DFT results

According to optB88-vdW, cubic germanium antimonide(001) (space group Fm-3m) (14.3 Å film) has a work function Φ of 4.5 eV.
At the DFT-r2SCAN level, tetragonal RuNiCu(110) (space group I4mm) (7.3 Å film) (remark: doubtful) shows a work function Φ of 4.8 eV.
Experimentally, TiO (phase not stated) has a work function of 4.7 eV (photoemission spectroscopy). At the PBEsol+U level, hexagonal titanium monoxide(11-20) (space group P-6m2) (8.4 Å film) shows a work function Φ of 4.0 eV.
According to DFT-r2SCAN, the (001) surface of Zr2N (space group P42/mnm) (8.2 Å film) has a work function Φ of 3.0 eV.
According to DFT-r2SCAN, tetragonal Ru2PtNi(110) (space group P4mm) (7.6 Å film) has a work function Φ of 5.1 eV.
At the vdW-DF2 level, an iron-for-tungsten substitution in a sheet of VWS2Se2 (16.7% Fe) (remark: doubtful) shows a work function Φ of 5.8 eV.
According to PBE+rVV10L, CrSi2-type niobium digermanide(0001) (6.8 Å film) has a work function Φ of 4.3 eV.
At the DFT-PBEsol level, rhombohedral CuZnSe2(11-20) (space group R3m) (3.9 Å film) shows a work function Φ of 5.8 eV.
At the DFT-PBE level, L12 TaCo3(111) (6.2 Å film) shows a work function Φ of 5.0 eV.
At the DFT-PBE level, monoclinic OsRuAl4(110) (space group C2/m) (8.8 Å film) shows a work function Φ of 4.4 eV.
At the DFT-r2SCAN level, monoclinic GaAl(100) (space group C2/m) (18.9 Å film) shows a work function Φ of 4.2 eV.
According to DFT-PBE, rock-salt scandium monosulfide(110) (space group Fm-3m) (3.6 Å film) has a work function Φ of 3.1 eV.
At the DFT-PBE level, orthorhombic TaWN2(100) (space group Imm2) (5.8 Å film) shows a work function Φ of 4.5 eV.
According to DFT-PBEsol, L10 NiFe(110) (10.5 Å film) has a work function Φ of 4.7 eV.
At the DFT-r2SCAN level, hexagonal Y2Sc2Si3(11-20) (space group P-6m2) (9.4 Å film) shows a work function Φ of 3.8 eV.
According to DFT-r2SCAN, tetragonal Co2NiSi6(100) (space group I4/mmm) (3.8 Å film) has a work function Φ of 4.8 eV.
According to DFT-PBEsol, a chlorine-for-sulfur substitution (next to 1 Nb and 2 Ta) in a sheet of Ta3NbS8 (1 in 24) (remark: doubtful) has a work function Φ of 5.9 eV.
At the DFT (LDA) level, the (10-10) surface of Mg5Au (space group R32) (4.6 Å film) shows a work function Φ of 3.0 eV.
According to DFT (LDA), a (110) film of ZnO (about 9 Å thick) (remark: doubtful) has a work function Φ of 5.5 eV.
According to rSCAN, orthorhombic platinum digermanide(100) (space group Pnnm) (11.5 Å film) has a work function Φ of 4.9 eV.
At the DFT (LDA) level, rhombohedral Ge2SiC(11-20) (space group R3m) (7.1 Å film) shows a work function Φ of 4.7 eV.
According to DFT-PBEsol, rhombohedral MgZnSe2(10-10) (space group R-3m) (4.4 Å film) has a work function Φ of 4.4 eV.
At the DFT-PBE level, orthorhombic CoNiB2(010) (space group Amm2) (7.2 Å film) shows a work function Φ of 4.9 eV.
According to DFT-PBEsol, a (100) thin film of W2MoSi6 (about 12 Å thick ({112} on the underlying tetragonal axes)) has a work function Φ of 4.8 eV.